Simulation summary

Formula & Symmetry & System & Theory & Remark & Result \\
\hline
an O vacancy with added Cl near the interface of amorphous Al2O3 on bixbyite In2O3(001) & - & 1.2 Å into the amorphous Al2O3 from interface 1 & DFT-r2SCAN & one site in one model; shallow levels aren't counted & stable charge across the gap of bixbyite In2O3 1 e \\
bare C54 TiSi$_{2}$(001) surface & - & reaction HfCl4 → HfCl3* + Cl*, 1.57 nm² of surface per supercell & optB88-vdW//r2SCAN+rVV10 & not checked against measurements; other bonds change too; the product is barely a minimum; the slab has a lower form & reaction energy (from the separated reactants to the adsorbed products) -3.22 eV \\
non-crystalline In–Ga–Zn oxide with [In]:[Ga]:[Zn] = 5:1:6 & - & O atom (bonded to 1 In, 1 Ga and 1 Zn; 2.87 Å from the defect) at an O vacancy holding one H (charge -1; as H on metal; the missing O was bonded to 1 In, 1 Ga and 1 Zn; nearest metals Ga at 1.8 Å, Zn at 2.1 Å, In at 2.7 Å, In at 3.0 Å and Zn at 3.0 Å) & HSE06 on r2SCAN geometries & such values missed their lab check; a learned potential made the glass; it may ionize in a larger cell; metals trap two of the electrons, and in HSE06 such forms are almost never as stable as charge +1; includes a lasting rearrangement of the glass; the sign means little, as η is near 1 & quadrupole coupling C_Q of ¹⁷O -4.30 MHz \\
atomic N adsorbed on fluorinated bixbyite Y2O3(111), with 3.1 bridging F per nm² & - & coverage of 0.52 nm⁻² & r2SCAN+rVV10 & a bond of the surface opens & deformation energy of the surface 2.57 eV; interaction energy of the deformed adsorbate and surface -4.44 eV; nonlocal dispersion term of the adsorption energy -0.10 eV; zero-point energy change on adsorption 0.10 eV; highest harmonic wavenumber of the adsorbate 1178 cm-1 \\
bismuth atom replacing oxygen in a free-standing BiOCl monolayer & - & - & r2SCAN+rVV10 & the same atoms are lower as another defect; one charge is never the lowest in HSE06 (negative U); such values missed their lab check & transition level above valence band (+1/0) 2.06 eV; transition level below conduction band (+1/0) 1.14 eV; transition level relative to the vacuum level (+1/0) -5.65 eV; transition level above valence band (0/-1) 1.88 eV; transition level below conduction band (0/-1) 1.32 eV; transition level relative to the vacuum level (0/-1) -5.83 eV \\
isolated Rh adatom at an Mn-alloyed A-type step edge on Rh(111) (Mn in alternate edge sites) & - & - & transition-state theory on r2SCAN+rVV10 with PBEsol's prefactor & this method missed its lab check on barriers; the adatom is metastable, as it's lower once it enters or rearranges the surface; the added element's arrangement is assumed; the prefactor is assumed, and may be tenfold off & rate per path of descending the step by exchange (25 °C) 5.5e+10 s⁻¹ \\
monoclinic HfO$_{2}$ & - & O vacancy defect neighboring Nb replacing Hf, 4-fold Hf-coordinated O site, mean distance 2.20 Å, total magnetic moment 1 μB for q = -2 and 2 μB for q = -3, metastable configuration for q = -3 & DFT-r2SCAN & one charge would lose its carrier to a band; such energies were too low in their lab check & vertical photoionization energy (electron release from charge -3) 0.48 eV \\
3C-GaP & - & H interstitial, charge 0, spin 1/2, about C3v symmetry, nucleus: Ga with 4 P at 2.37 to 2.63 Å, with the most spin & DFT-HSE06 & this charge is never the stable one; the isotropic part lacks core polarization & isotropic ⁶⁹Ga hyperfine coupling a 1413 MHz; axial ⁶⁹Ga hyperfine coupling b (A∥ = a + 2b) 66.0 MHz \\
bare (110) face of NiAl & - & Cl atom (bonded to Mo, and to Al of the surface; Cl-Mo 2.46 Å, Cl-surface Al 2.31 Å; one of 2 alike) of intact adsorbed MoOCl4, surface coverage 1.08 nm⁻² & r2SCAN ΔSCF on r2SCAN+rVV10 geometries & its lab check passed, but had no case like this; may be in another magnetic state; at best metastable, as a reacted form is lower & core-level Cl 2p3/2 binding energy (from the Fermi level, calibrated to one measured line) 198.64 eV \\
reaction MoCp(CO)3* → MoCp(CO)2* + CO* on Mo(110) & - & - & optB88-vdW//rev-vdW-DF2 & this method puts whole depositions too far uphill & reaction energy (each species adsorbed separately) 0.10 eV \\
Ta4N5 & I4/m & r2SCAN structure & LAK + Boltzmann transport with a constant relaxation time & the same calculation in r2SCAN missed its lab check on Hall coefficients for a constant mean free path; so anisotropic that a polycrystal's value can lie far from the mean & ordinary weak-field Hall coefficient at 295 K (negative if electron-like) (field along a) -1.30 ×10⁻¹⁰ m³/C; ordinary weak-field Hall coefficient at 295 K (negative if electron-like) (field along c) -8.51 ×10⁻¹⁰ m³/C; ordinary weak-field Hall coefficient at 295 K (negative if electron-like) (averaged over directions) -3.70 ×10⁻¹⁰ m³/C \\
α-Si$_{3}$N$_{4}$ & P31c & H replacing N, at the 2a Wyckoff position, CN = 3 (Si), d$_{avg}$ = 1.73 Å, Δμ$_{i}$ = 0 for all exchanged species, referenced to the pure elements & DFT-HSE06 & not checked against measurements & formation energy with Fermi level in mid gap 5.14 eV; most stable charge with Fermi level in mid gap 0.00 e; formation energy with Fermi level at valence band top (charge +2) 1.86 eV; formation energy with Fermi level at valence band top (charge 0) 5.14 eV; formation energy with Fermi level at valence band top (charge -2) 13.56 eV; formation energy with Fermi level at valence band top (charge -4) 25.06 eV \\
CO/hydroxylated m-ZrO$_{2}$($\bar{1}$11), bridging OH density 4.5 nm⁻² & - & intact molecule, surface coverage 0.75 nm^-2 & r2SCAN+rVV10 & not checked against measurements & adsorption energy (negative if bound) -0.51 eV \\
diamond cubic Si & Fd-3m & In on Si's site next to interstitial Na, charge 0, atom: Na with 9 Si at 2.54 to 2.81 Å and 1 In at 2.59 Å, part of the defect & r2SCAN ΔSCF & such values missed their lab check, which had only other elements; one k-point can split like atoms by about 0.3 eV & core-level Na 1s binding-energy shift (relative to interstitial Na at charge +1) -0.46 eV; initial-state part of the Na 1s shift (relative to interstitial Na at charge +1) -0.48 eV; final-state (screening) part of the Na 1s shift (relative to interstitial Na at charge +1) 0.02 eV \\
CH$_{3}$C(CH)OH(a) → CH$_{3}$C(CH)O(a) + H(a) on the Al-terminated (100) face of RuAl & - & - & rev-vdW-DF2 & not checked against measurements & reaction energy (each species adsorbed separately) -0.93 eV \\
NH$_{2}$OH-induced Ga-O bond rupture in the Ga(OH)$_{2}$(H$_{2}$O)-OGa(OH)$_{2}$(H$_{2}$O) cluster model of Ga$_{2}$O$_{3}$ in aqueous media with the reagent's O as the donor atom & - & 3 extra explicit H2O, [etchant] = 1 M, incoming ligand coordinates to the metal first & ωB97M-V/SMD//B3LYP-D4 & this method missed its lab check; includes the metal's uptake of water; the metal may hold too few waters; forms with a further bridge, which can be much lower, were left out & Gibbs energy of the reactant complex relative to the separated reactants (25 °C) -11.4 kJ/mol; Gibbs energy of the first transition state relative to the separated reactants (Ga-O forms and H transfer, 25 °C) 21.7 kJ/mol; Gibbs energy of the first intermediate relative to the separated reactants (with the bond whole and a new group other than water on the metal, 25 °C) 8.4 kJ/mol; Gibbs energy of the second transition state relative to the separated reactants (2 H transfers, 25 °C) 23.1 kJ/mol; Gibbs energy of the second intermediate relative to the separated reactants (with the bond whole and a new group other than water on the metal, 25 °C) -15.3 kJ/mol; Gibbs energy of the third transition state relative to the separated reactants (Ga-O breaks, 25 °C) 14.6 kJ/mol \\
Σ31 (651)[-111] symmetric tilt grain boundary in bcc Nb & - & - & DFT-r2SCAN & not checked against measurements; may depend on the cell's size & work of separation 3.87 J/m² \\
pristine Ta(110) & - & ordered monolayer of the phosphonic acid C10H6F17O3P (R-PO(OH)2 → RPO3H* + ½ H2, R = 1H,1H,2H,2H-perfluorodecyl) & BEEF-vdW on rev-vdW-DF2 geometries & not checked against measurements; a small difference, which magnifies errors & reaction energy per added molecule (on going from 2.61 to 3.26 per nm², negative if favourable) -2.8 eV; reaction energy per added molecule (on going from 3.26 to 3.72 per nm², negative if favourable) -3.8 eV \\
an isolated pair of neutral Nb and Cs atoms & - & lowest electronic state found, relative to the separate atoms & scalar-relativistic ωB97M-V & not checked against measurements & interaction energy (1.4 Å apart) 59.79 eV; interaction energy (1.5 Å apart) 40.32 eV; interaction energy (1.6 Å apart) 27.16 eV; interaction energy (1.8 Å apart) 12.02 eV; interaction energy (2 Å apart) 4.943 eV; interaction energy (2.2 Å apart) 1.757 eV \\
one F atom replacing one O atom in amorphous In-Ga-Zn oxide (In:Ga:Zn atomic ratio 2:1:3) & - & site: O, original bond lengths: O–Zn 1.98 and 2.08 Å, O–In 2.17 and 2.22 Å & DFT-r2SCAN & a learned potential made the glass; not checked against measurements; one site in one model & reaction energy of filling the O vacancy (negative if favourable) (from ½F2, charge 0 when empty and +1 when filled, Fermi level at the conduction band minimum) -5.46 eV; reaction energy of filling the O vacancy (negative if favourable) (from ½F2, charge +2 when empty and +1 when filled, Fermi level at the conduction band minimum) -4.69 eV \\
amorphous In-Zn oxide (In:Zn = 1:1) & - & O atom (bonded to 3 Zn; 3.57 Å from the defect) at an O vacancy (charge 0; the missing O was bonded to 2 In and 1 Zn; nearest metals In at 1.7 Å, Zn at 1.7 Å, In at 1.8 Å, Zn at 3.4 Å and Zn at 3.5 Å) & DFT-r2SCAN & not checked against measurements; a learned potential made the glass; with the core hole its sign may differ & initial-state O 1s binding-energy shift (relative to its element's mean in the defect-free film) -0.44 eV; initial-state O 1s binding-energy shift (relative to the same atom without the defect) -0.09 eV \\
GaAs & F$\bar{4}$3m & 1/6[11$\bar{2}$](111) slip, glide set, on the plane adjacent to a pre-existing intrinsic stacking fault, as in twinning & HSE06 on r2SCAN geometries & not checked against measurements & unstable stacking fault energy (relaxed only along the normal, relative to the perfect crystal) 1365 mJ/m²; fault energy after the whole slip (relaxed only along the normal, relative to the perfect crystal) 37.8 mJ/m² \\
Ta$_{50}$N$_{32}$O$_{18}$, amorphous phase & - & nonmagnetic calculation & DFT-r2SCAN & not checked against measurements; a learned potential made the glass & density 13.16 g/cm³; density of states at the Fermi level 0.28 states/(eV atom) \\
gas-phase ion-pair formation e⁻ + CH2tBu → CH3C(CH)(CH3)2⁺ (rearranged) + H⁻ + e⁻ & - & parent molecule: neopentyl radical & PBE0-D3(BJ)//ωB97X-D3(BJ) & not checked against measurements & thermochemical threshold energy at 0 K 9.00 eV \\